Calculated properties

r2SCAN+rVV10 gives polar orthorhombic (Pca21) Hf₀.₇₅Zr₀.₂₅O₂ with Ge on 3.12% of the cation sites (stress-free, one quasi-random Hf23Zr8GeO64 cell) an average Z*_Born(Ge) of 4.41 e, an average Z*_Born(Hf) of 5.22 e, an average Z*_Born(Zr) of 5.30 e and an average Z*_Born(O) of -2.61 e.